Calculations on a (100) film of InBi (about 12 Å thick) with DFT (PBE) yield a work function Φ of 4.0 eV.
Calculations on copper substituting for hafnium in monoclinic hafnia [P2₁/c, No. 14] (25% Cu) with DFT (PBEsol) yield a total spin magnetic moment of the cell of 1 μ_B and a largest atomic spin magnetic moment of 0.344 μ_B.